Calculated properties

| compound | symmetry | case | functional | remark | result |
|---|---|---|---|---|---|
| amorphous oxide with a metal composition of In:Ga:Zn = 3:2:1 | - | O atom (of a hydroxyl; neighbours Zn at 2.08 Å (which has 4 O), In at 2.15 Å (6 O), In at 2.32 Å (6 O); H at 0.999 Å; 1.0 Å from the defect) at interstitial H (charge +1; as a hydroxyl; nearest metals In at 2.5 Å, Zn at 2.5 Å, Zn at 2.8 Å, In at 2.9 Å and In at 3.0 Å), broadened by 1 eV, energy scale aligned to the experimental peak of ZnO | r2SCAN with half a core hole | such values missed their lab check; a learned potential made the glass | photon energy at which the O K-edge absorption cross section first reaches 0.25 Mb 532.81 eV; E_centroid (O K-edge XAS, 528–548 eV) 540.12 eV; X-ray absorption peak energy E_p (O K edge, 1st of 3 peaks) 534.2 eV; absorption peak position E_peak at the O K edge (peak 2 of 3) 541.5 eV; hν at O K-edge XAS peak 3 of 3 544.9 eV |
| (101) surface of α-cristobalite SiO2 with 4.9 Q³ silanols/nm² | - | band of the O-H stretch of weakly hydrogen-bonded OH bonded to Si (2 modes per cell) at the reacting site before the step O-HfCl3* + MeNH2 → O-HfCl2(NHMe)* + HCl (earlier: HfCl4 binds at O-H and loses Cl as HCl), cell covering 1.6 square nanometres | DFT-PBEsol | - | mean length of the bonds involved in the stretch 0.978 Å |
| Ge (Fd-3m) with Ti on 1.56% of the Ge sites (6.8×10²⁰ cm⁻³) | - | periodic array of neutral dopants, at the undoped r2SCAN lattice, no spin-orbit coupling, conduction band edge taken at L | HSE06 on r2SCAN geometries | not checked against measurements | shift of the valence band maximum on doping, referenced to the host atomic cores -0.157 eV; unfolded weight at the valence band edge E_v 87 %; proportion of the VBM wavefunction residing on Ti 7.9 %; CBM energy of the doped crystal relative to the pristine CBM, after alignment at the host cores 0.060 eV; fraction of spectral weight preserved at the conduction band edge 87 %; titanium character of the conduction band edge 0.4 % |
| Si2H6* + F* → SiH3SiH2* + HF* on Si-terminated C54-TiSi2(111) at a precoverage of 15.4 F/nm² | - | 1.36 nm² of surface per periodic cell | rev-vdW-DF2 | the layer has a lower arrangement that the search missed; the surface itself rearranges; the layer rearranges into a lower form than its reference; may include a further rebuilding of the surface | TS Si···H distance (bond cleavage) 1.92 Å; H–F distance in the transition state, forming bond 1.15 Å; ν_imag of the transition state (magnitude, slab frozen) 754 1/cm; net atomic Bader charges summed over the adsorbate in the transition state -0.19 e; ZPE difference between transition state and initial state -0.08 eV |
| heterobilayer of PtSSe atop SnS2 obtained from AbC CbA stacking by shifting the upper layer 5/12 of the cell's long diagonal, Se-Pt-S from the bottom | - | heterostructure strained to a common lattice, labels start at the bottom plane, capital letters mark anions, AbC AcB stacking sits at 1/3 | r2SCAN+rVV10 | not checked against measurements | total energy relative to the AbC AcB stacking 10.10 meV per unit cell; vertical separation between the closest atomic planes of neighboring layers 3.180 Å; electrostatic potential of the top vacuum region relative to the bottom one -729.3 mV |
| unpassivated (010) face of β-Ga2O3 | - | ordered monolayer of the phosphonic acid C18H39O3P (R-PO(OH)2 → RPO3H* + H*, R = octadecyl, H* on a surface anion), 2.91 molecules/nm², 2 per cell | rev-vdW-DF2 | this kind of calculation missed its lab check; such tilts were far too large; protons moved, so the layer isn't quite the equation's product; includes a rearrangement of the surface | mean tilt angle θ of the tails relative to the surface normal 58 ° |
| 4H-SiC | P6_3mc | boron-silicon pair (BC–SiC), 4H polytype, charge 0, spin 1/2, on the quasi-cubic site of C and the quasi-cubic site of C, about C1 symmetry, nucleus: Si with 4 C at 1.88 to 1.89 Å, 4.78 Å from the atom with the most spin | DD-PBE0 on HSE06 geometries | the isotropic part lacks core polarization | isotropic part of the ²⁹Si hyperfine tensor -9.69 MHz; anisotropic ²⁹Si hyperfine constant b (A∥ = a + 2b) -1.86 MHz |
| dangling bond of Si3≡Si• type near the Si(001)/HfSiO4 interface | - | 0.6 Å into the Si from interface 1, the upper (001) face of Si against HfSiO4, total charge +1, reaction: Si-H + H on an anion → bare Si + H2 | DFT-HSE06 | one path at one site in one model; the H2 is bound to the site; the reactants have a lower arrangement; this method missed its lab check | activation energy of the forward reaction 0.65 eV; energy of reaction (final minus initial state) 0.50 eV |
| H_i near the a-Al2O3/1L-MoS2 interface | - | site in a-Al2O3 at 2.4 Å from interface no. 1, bound to 1 O in the +1 state and to 1 H in the -1 state | HSE06+D3(BJ) | one site in one model; the defect moves or rebonds away from this site; its depth differs with its charge; this method missed its lab check | effective electron correlation energy, U_eff, of the defect in charge state 0 -3.29 eV |
| gas-phase dissociative ionization e⁻ + InMe(NEt2) → InMe⁺ + NEt2 + 2 e⁻ | - | - | CCSD(T)//ωB97X-D3(BJ) | not checked against measurements | thermochemical threshold E_th(0 K) 8.51 eV |
| rutile GeO2 | P42/mnm | Cr on Ge's site, charge -1, spin 3/2, about D2h symmetry, nucleus: Cr with 6 O at 1.94 to 1.97 Å, part of the defect and with the most spin | DD-PBE0 on HSE06 geometries | - | spin density integrated over the atom's Voronoi cell 2.811 electrons |
| reaction Cu(hfac)(vtms)(g) + 5/2 H2(g) + 4 O2(g) → Cu(s) + vtms(g) + 5 CO2(g) + 6 HF(g) | - | hfac: hexafluoroacetylacetonate, vtms: vinyltrimethylsilane, SiC5H12 | rev-vdW-DF2 | this method missed its lab check, putting depositions too far uphill | ΔE_elec of reaction -19.27 eV; ΔG at 200 °C with each gas at 1 bar -22.37 eV; ΔG at 300 °C with each gas at 1 bar -23.07 eV; ΔG at 400 °C with each gas at 1 bar -23.77 eV |
| zinc-blende Si0.5Ge0.5 | F-43m | nickel-on-silicon substitution (NiSi), an ordered alloy, charge -1, spin 1/2, about Cs symmetry, nucleus: Si with 4 Ge at 2.39 to 2.41 Å, 3.94 Å from the atom with the most spin, mean of 2 alike | PBEsol on HSE06 geometries | not the lowest state that a search found; not HSE06's ground state | spin density integrated over the atom's Voronoi cell 0.039 electrons |
| amorphous In-Ga oxide (In:Ga = 2:1) | - | O atom (bonded to 2 In and 1 Ga; 3.39 Å from the defect) at an O vacancy (charge +2; the missing O was bonded to 2 In and 1 Ga; nearest metals Ga at 1.9 Å, In at 2.5 Å, In at 2.8 Å, In at 3.2 Å and In at 3.6 Å) | DFT-r2SCAN | not checked against measurements; a learned potential made the glass; includes a lasting rearrangement of the glass; without the cell's charged background, about 0.2 eV higher per unit of positive charge; with the core hole its sign may differ | O 1s BE shift (initial state only) vs. mean O BE of the defect-free film -0.27 eV; change in the atom's initial-state O 1s binding energy on introducing the defect -0.24 eV |
| a-GaZnO (Ga:Zn = 1:5) | - | Zn atom (bonded to 3 O; to 4 O without the defect; 1.86 Å from the defect) at an O vacancy (charge +2; the missing O was bonded to 4 Zn; nearest metals Zn at 1.6 Å, Zn at 1.9 Å, Zn at 2.2 Å, Zn at 2.5 Å and Zn at 3.1 Å) | DFT-r2SCAN | not checked against measurements; a learned potential made the glass; includes a lasting rearrangement of the glass; without the cell's charged background, about 0.2 eV higher per unit of positive charge; with the core hole its sign may differ | Zn 1s BE shift (initial state only) vs. mean Zn BE of the defect-free film 0.35 eV; change in the atom's initial-state Zn 1s binding energy on introducing the defect 0.22 eV |
| HI(ads) → H(ads) + I(ads) over Ru(0001) at 2.9 nm⁻² PF3 precoverage | - | 1.02 nm² of surface per periodic cell | optB88-vdW//rev-vdW-DF2 | the same calculation in rev-vdW-DF2 missed its lab check on clean surfaces' barriers; any barrier to entering the layer is left out; the saddle is mainly another motion than the bond's breaking | transition-state energy relative to the gas-phase reactant -0.95 eV |
| amorphous oxide with a metal composition of In:Ga:Zn = 5:1:3 | - | O atom (bonded to 3 In and 1 Zn at 2.01 to 2.36 Å), quenched, defect-free, sample ID 6 | LAK on r2SCAN geometries | such values missed their lab check; a learned potential made the glass | electric quadrupole coupling constant C_Q of the O-17 nucleus -2.74 MHz |
| short-circuited CoAl/PbTiO3/CoAl (001) heterostructure with Co-terminated CoAl and with PbTiO3 in the tetragonal P4mm phase | - | 16 cation layers, TiO2 below, PbO above, CsCl-type CoAl lattice-matched to the film, abrupt interfaces, monodomain | r2SCAN+rVV10 | not checked against measurements; carriers spilled into the film in r2SCAN+rVV10, so barriers and fields reflect a pinned band edge, not the interface; sensitive to spin | up-minus-down polarization difference in n-type SBH, averaged over both electrodes 0.22 eV |
| HfO2 | P42/nmc | interstitial C, with the pure elements as reservoirs | DFT-HSE06 | a lower state may be missing; not checked against measurements | formation energy in the -2 charge state with the Fermi level at the valence band maximum 13.42 eV |
| InN(0001) with co-adsorbed H on surrounding sites | - | reaction C2H5* → H* + C2H4(g) (β-hydride elimination; the group's β H atom goes to the In atom that bore the alkyl) at two neighbouring top atoms (In-C2H5 and In-H), 3/4 ML H, 1.30 nm² supercell | RPBE//r2SCAN+rVV10 | not checked against measurements | E_rxn to fully separated products 0.87 eV; reaction energy ΔE before by-product desorption, products adsorbed 0.79 eV; E_des of the gaseous product 0.08 eV |
| low-density a-InGaZnO4 (ρ = 4.75 g/cm³) | - | Zn atom (neighbours O at 1.87, 1.95, 2.17 and 2.27 Å; nearest metal Ga at 3.14 Å; 3.82 Å from the defect) at an O vacancy (charge +2; the missing O was bonded to 3 In and 1 Ga; nearest metals In at 2.0 Å, In at 2.2 Å, Ga at 2.4 Å, In at 2.8 Å and Zn at 3.6 Å) | HSE06 ΔSCF on r2SCAN geometries | not checked against measurements; a learned potential made the glass; includes a lasting rearrangement of the glass; without the cell's charged background, about 0.2 eV higher per unit of positive charge | Zn 2p core-level binding energy shift relative to the Zn average in the defect-free film 0.13 eV |
| a Ga vacancy with added 2 H near the interface of amorphous Al2O3 on amorphous InGaZnO4 | - | 2.2 Å into the amorphous InGaZnO4 from interface 1 | HISS | one site in one model; a metastable level in HSE06; the glass itself may hold the carrier; includes a wider rearrangement of the stack; a broken-symmetry spin state; the same calculation in HSE06 missed its lab check | defect level (+4/+3) above E_V of a-InGaZnO4 0.76 eV |
| organosilicate glass (SiCOH) with one methyl group to each Si (modelled as Si22C22O33H66) | - | reaction Si-CH3 + CH3OH → Si-OCH3 + CH4 of one molecule with one Si-CH3 bond, at one 1.85 Å bond picked for a low product, with the attacked Si bonded to 3 O and 1 C, and the leaving C to 3 H and 1 Si at angles of 111°, 111° and 112° to the bond | PBE0-D3(BJ) on r2SCAN+rVV10 geometries | the same calculation in r2SCAN+rVV10 missed its lab check on reaction energies; the glass is a bond-switching model | reaction energy ΔE (from the isolated molecule and bare glass, byproduct released as gas, negative if favorable) -1.28 eV |
| Hf/Ta(110), single adatom at a close-packed step | - | - | DFT-PBEsol | the same calculation in r2SCAN+rVV10 missed its lab check on barriers | upper-terrace diffusion barrier (hopping) 0.343 eV; diffusion barrier for hopping along the lower step edge 0.370 eV; activation energy for hopping down over the step edge, starting at the upper edge 1.625 eV; Ehrlich–Schwöbel barrier via hopping (saddle-point energy at the step minus that on the terrace) 1.279 eV; interlayer diffusion barrier by the exchange (push-out) mechanism, from the upper step edge 0.564 eV; Ehrlich–Schwoebel barrier for exchange (step-descent saddle energy minus terrace saddle energy) 0.219 eV |
| hydroxylated In2O3(111) (bixbyite) carrying 3.4 bridging OH groups per nm² | - | etch step *In + *OH + HF(g) + HF(g) → *In-F + HF(g) + H2O(g) (HF turning OH into H2O, with a second HF as the proton's relay), computational cell spanning 1.78 nm² in the surface plane | r2SCAN+rVV10 | not checked against measurements; a barrierless path may exist; a higher saddle may lie on the way; the saddle covers only a later part of the step; the saddle covers only part of the step; the saddle may be that of another motion | reverse barrier height measured from the adsorbed product state 0.07 eV |
| partially F-terminated AlN(0001) (three F to every four top Al atoms) | - | surface Al atom (bonded to 3 N, and to F of the adsorbate; 1.7 Å below the adsorbate-free surface's top heavy atom) beside reacted CF2 (split into C (on Al and N) and 2 × F (on Al)), adsorbate coverage of 1.00 per nm² | HSE06 ΔSCF on r2SCAN+rVV10 geometries | its lab check passed, but had no case like this; the slab has an unscreened polarization field; the slab's own field lowers the top's lines by roughly 0.55 eV against the substrate's; its calibration, in a metal, may not carry over; other products may be lower | BE(Al 2p3/2) relative to E_vac of the surface prior to adsorption (single-line experimental calibration) 79.99 eV |
| macedonite (PbTiO3) | - | palladium interstitial (Pd_i) | DFT-HSE06 | a lower state may be missing; less sure for a partly filled d or f shell; a charge may not be stable; the host's gap is unsure; this method missed its lab check | charge-state transition level (2+/+) referenced to the VBM 2.10 eV; charge-state transition level (2+/+) under the CBM 1.02 eV; charge-state transition level (+/0) referenced to the VBM 2.27 eV; charge-state transition level (+/0) under the CBM 0.85 eV |
| amorphous Hf2Si2O5N2 | - | reaction Hf-O + HCl → Hf-Cl + H-O of one molecule with one Hf-O bond, at one 1.96 Å bond picked for a low product, with the attacked Hf bonded to 6 O, and the leaving O to 2 Hf at an angle of 147° to the bond | PBE0-D3(BJ) on r2SCAN+rVV10 geometries | a learned potential made the glass; the molecule splits at another bond first; the attacked bond doesn't fully break | calculated zone-center band gap of the reacted supercell 4.96 eV |
| interstitial O near the interface of ZrO2/SiO2 on Si(001) | - | 0.9 Å into the amorphous SiO2 from interface 1, the upper (001) face of Si against SiO2, bonded to 2 Si at charge +1, bonded to 2 Si at charge -2, Fermi level at the VBM of Si, against O2 molecules | DFT-HSE06 | one site in one model; the defect moves or rebonds away from this site; not converged with the cell's size; its depth differs with its charge; not checked against measurements | formation energy, charge state -2 -1.72 eV |
| α-SnO | - | sodium-yttrium pair (NaSn–YSn), charge 0, atom: O with 2 Sn at 2.15 to 2.16 Å, 1 Y at 2.16 Å and 1 Na at 2.34 Å, 2.2 Å from the defect | DFT-r2SCAN | - | ground-state Bader charge of O -1.36 e; Δq_Bader(O) relative to the pristine bulk -0.04 e |
| ZrSi2 | Cmcm | vacancy-mediated migration of rhodium, on Si's site, paired with a Si vacancy, axes c < a < b, rich limits from the pure elements or spontaneous vacancy formation, competing phases ignored | PBEsol on r2SCAN geometries | the same calculation in r2SCAN missed its lab check; diffusion in real samples may be far faster | diffusion activation energy at the equilibrium vacancy concentration under Zr-rich conditions 1.76 eV; diffusion activation energy at the equilibrium vacancy concentration under Si-rich conditions 2.90 eV |
| zircon-type ZrSiO4 | - | lanthanum-vacancy pair (LaZr–VO), charge -2, spin 1/2, about Cs symmetry, nucleus: O with 1 Si at 1.60 Å, 1 Zr at 2.15 Å and 1 La at 2.39 Å, 2.15 Å from the atom with the most spin | r2SCAN on HSE06 geometries | in a test radical the isotropic part was over 25% off the all-electron value | isotropic part of the ¹⁷O hyperfine tensor 2.37 MHz; uniaxial hyperfine constant b of the oxygen-17 nucleus (A∥ = a + 2b) -1.50 MHz |